Simulation summary

GGA-PBE predicts that Sr2Pd2NiBi4 (I4/mmm) has a largest single-site spin moment (m_max) of 0.000 Bohr magnetons.
PBE+D3(BJ) predicts that an ultrathin sheet of BiSbTe3 (biaxially strained in plane by +3.2%) has a calculated band-gap energy of 0.56 eV.